formula  space group  system  functional  remark  result
orthorhombic GeSeS₂  P2₁2₁2₁  -  hybrid DFT (HSE06)  -  calculated lowest direct bandgap 2.44 eV
orthorhombic VSn₂(111) slab  Fddd  -  DFT-PBEsol  -  surface formation energy 1.21 J m-2
trigonal HfTiSe₃  P3̄1m  -  r2SCAN+rVV10  -  magnetic moment per atom 0.00 μB/atom
monoclinic Cu₂Ga₂TaSe₅  C2/m  -  r2SCAN+rVV10  -  density ρ 6.71 g/cc; decomposition energy ΔEd (compound minus competing phases) 85 meV atom⁻¹; E_coh per atom 4.17 eV atom⁻¹; density of states at the Fermi level 0.13 per eV per atom
orthorhombic MnSeO₃ (manganese selenite)  Pnma  -  r2SCAN+U  -  weak magnetisation μ0M 5.4 mT
copper(II) molybdate-III(010) slab  -  -  DFT (r2SCAN)  -  IP 8.28 eV
Co2Te3  R-3  -  r2SCAN+rVV10  -  density ρ 8.02 g/cc; decomposition energy ΔEd (compound minus competing phases) 29 meV atom⁻¹; E_coh per atom 3.64 eV atom⁻¹; density of states at the Fermi level 0.26 per eV per atom
rhombohedral AgCuFeCrO₄  R3m  -  r2SCAN+U  -  V/N 11.7 Å³/atom
CsBi2VO6  P-1  -  G0W0@r2SCAN (with r2SCAN's spin-orbit coupling added)  -  calculated smallest direct gap from G0W0 with spin-orbit coupling 4.20 eV; calculated difference between the direct and fundamental band gaps (G0W0+SOC) 0.27 eV
monoclinic Au₂IrO₃  Pm  -  DFT (r2SCAN)  -  formation enthalpy -0.47 eV atom⁻¹
tetragonal BaHgSnTe₄(211) slab  P4/nbm  -  r2SCAN+rVV10  -  surface formation energy 0.39 J m-2
FeF3  I-4  -  r2SCANh  -  calculated band gap Eg 2.38 eV
orthorhombic Te₂S  Fdd2  -  r2SCAN+rVV10  -  formation enthalpy 0.11 eV atom⁻¹
tetragonal LaMnRhO₄  P4/nmm  -  r2SCAN+U  the magnetic order is undecided  max. atomic moment 3.71 μB; saturation magnetisation μ_0M_s 0.58 T; Fermi-level spin polarization magnitude 71 %; energy of the lowest non-ferromagnetic order relative to the ferromagnetic state 0.0 meV per magnetic atom
rhombohedral Mg₂Cr₃MoTe₈  R3̄m  -  r2SCAN+rVV10  -  formation enthalpy -0.52 eV atom⁻¹
rhombohedral Na₂MnNb₂O₅  R3m  -  r2SCAN+U  -  V/N 11.2 Å³/atom
monoclinic ordered W₀.₅Mo₀.₅S₄(201) slab  Pc  -  r2SCAN+D4  may be polar  surface formation energy 0.57 J m-2
Sr2Sc2O5  Pmma  no spin  DFT (r2SCAN)  -  V/N 14.4 Å³/atom
rhombohedral AlMo₃O₆  R3̄  -  DFT (r2SCAN)  -  calculated lowest direct bandgap 0.34 eV
triclinic Na₄Fe₃AlO₈  P1  -  r2SCAN+U  -  max. atomic moment 3.75 μB; saturation magnetisation μ_0M_s 0.00 T; energy of the lowest non-ferromagnetic order relative to the ferromagnetic state -191 meV per magnetic atom
Sc2Zr4Be6Si3B3  P-62m  -  DFT (r2SCAN)  -  density ρ 4.36 g/cc; decomposition energy ΔEd (compound minus competing phases) 97 meV atom⁻¹; E_coh per atom 5.41 eV atom⁻¹; density of states at the Fermi level 0.32 per eV per atom
orthorhombic Sc₂GaN₃  Cmc2₁  -  DFT (r2SCAN)  -  V/N 12.7 Å³/atom
monoclinic TiGeMoO₆  Pc  -  r2SCAN+U  -  magnetic moment per atom 0.00 μB/atom
tetragonal VMn₇C  P4/mmm  -  DFT (r2SCAN)  -  max. atomic moment 3.83 μB; saturation magnetisation μ_0M_s 0.30 T; Fermi-level spin polarization magnitude 40 %